compound & system & theory & remark & heat of reaction at 298 K (ΔH) [eV] \\
\hline
the reaction W(C6H6)2(g) + Si2H6(g) → WSi2(s) + 6 C2H2(g) + 3 H2(g) & - & ωB97M-V with measured sublimation enthalpies and rev-vdW-DF2's formation energy of the solid & this method missed its lab check & 8.70 \\
reaction Rh(acac)(CO)2(g) + 6 H2O(g) → Rh(s) + 3 CO2(g) + 4 CO(g) + 19/2 H2(g) & acac: acetylacetonate & ωB97M-V with measured sublimation enthalpies & this method missed its lab check & 4.83 \\
reaction NbH3Cp2(g) + 4/3 Si3H8(g) → NbSi2(s) + 2 cyclo[CH(SiH3)CHCHCHCH](g) + 23/6 H2(g) & - & ωB97M-V with measured sublimation enthalpies and rev-vdW-DF2's formation energy of the solid & this method missed its lab check & -1.66 \\
reaction 2 Ni(iPr-dad)2(g) + 1/2 Si2Cl6(g) → Ni2Si(s) + 4 CH3CHCH2(g) + 4 CH3CN(g) + 4 C2H2(g) + 4 HCN(g) + 13/2 H2(g) + 3 HCl(g) & iPr-dad: 1,4-diisopropyl-1,4-diazabutadiene & ωB97M-V with measured sublimation enthalpies and rev-vdW-DF2's formation energy of the solid & this method missed its lab check & 19.73 \\
reaction Ni(iPr-dad)2(g) + 2 SiH3CH3(g) → NiSi2(s) + iPr-dad(g) + 5/3 CH3CHCH2(g) + CH2CCH2(g) + 2 HCN(g) + 6 H2(g) & iPr-dad: 1,4-diisopropyl-1,4-diazabutadiene & ωB97M(2) with measured sublimation enthalpies and rev-vdW-DF2's formation energy of the solid & the same calculation in ωB97M-V missed its lab check & 5.31 \\
TaSi$_{2}$(s) formation via TaI$_{5}$(g) + 13/8 Si$_{2}$H$_{6}$(g) → TaSi$_{2}$(s) + 5/4 SiI$_{4}$(g) + 39/8 H$_{2}$(g) & - & CCSD(T) with measured sublimation enthalpies and rev-vdW-DF2's formation energy of the solid & - & -2.40 \\
the reaction Ru(C6H6)(chd)(g) + 2 H2(g) → Ru(s) + C6H6(g) + 3 C2H4(g) & chd: 1,3-cyclohexadiene & ωB97M-V with measured sublimation enthalpies & this method missed its lab check & -0.72 \\
reaction MoOCl4(g) + 2 chd(g) → Mo(s) + 2 C6H6(g) + 1/2 O2(g) + 4 HCl(g) & chd: 1,3-cyclohexadiene & ωB97M(2) with measured sublimation enthalpies & the same calculation in ωB97M-V missed its lab check & 1.55 \\
reaction Ni(EtCp)2(g) + 3 AlH3(N(CH3)3)(g) → NiAl3(s) + 2 cyclo[C(CHCH3)CHCHCHCH](g) + 3 N(CH3)3(g) + 11/2 H2(g) & - & ωB97M-V with measured sublimation enthalpies and rev-vdW-DF2's formation energy of the solid & this method missed its lab check & 0.43 \\
reaction IrCp(CO)2(g) + 25/4 O2(g) → Ir(s) + 5 CO2(g) + 2 CO(g) + 5/2 H2O(g) & - & CCSD(T) with measured sublimation enthalpies & - & -27.29 \\
reaction of gaseous TiF$_{4}$ with 8 SiH$_{3}$Cl(g) to give solid TiSi$_{2}$, 4 SiCl$_{2}$(g), 2 SiF$_{2}$(g) and 12 H$_{2}$(g) & - & ωB97M(2) with measured sublimation enthalpies and rev-vdW-DF2's formation energy of the solid & the same calculation in ωB97M-V missed its lab check & 6.66 \\
reaction 2 RhH(PF3)4(g) + 9 Al(CH3)3(g) + 7/2 H2(g) → Rh2Al9(s) + 8 PF3(g) + 18 CH3(g) + 9 CH4(g) & - & ωB97M(2) with measured sublimation enthalpies and rev-vdW-DF2's formation energy of the solid & the same calculation in ωB97M-V missed its lab check & 25.28 \\
reaction Ni(dmap)2(g) + SiH2Cl2(g) → NiSi(s) + 2 CH3N(CH3)CH2C(CH3)O(g) + H2(g) + 2 HCl(g) & dmap: 1-dimethylamino-2-propoxide & ωB97M-V with measured sublimation enthalpies and rev-vdW-DF2's formation energy of the solid & this method missed its lab check & 1.09 \\
reaction Ni(CH2CHCH2)Cp(g) + AlI3(g) → NiAl(s) + 8/5 CpH(g) + 13/10 I2(g) + 2/5 HI(g) & - & ωB97M(2) with measured sublimation enthalpies and rev-vdW-DF2's formation energy of the solid & the same calculation in ωB97M-V missed its lab check & 2.92 \\
reaction 12 Al(CH3)2Cl(g) + ScI3(g) → Al3Sc(s) + 6 Al(CH3)Cl2(g) + 3 AlI(g) + 18 CH3(g) & - & ωB97M(2) with measured sublimation enthalpies and rev-vdW-DF2's formation energy of the solid & the same calculation in ωB97M-V missed its lab check & 36.23 \\
reaction Cu(P(CH3)3)(acac)(g) + 3/2 [Al(N(CH3)2)3]2(g) + 7/2 H2(g) → CuAl2(s) + Al(N(CH3)2)2(acac)(g) + P(CH3)3(g) + 7 HN(CH3)2(g) & acac: acetylacetonate & ωB97M(2) with measured sublimation enthalpies and rev-vdW-DF2's formation energy of the solid & the same calculation in ωB97M-V missed its lab check & 3.03 \\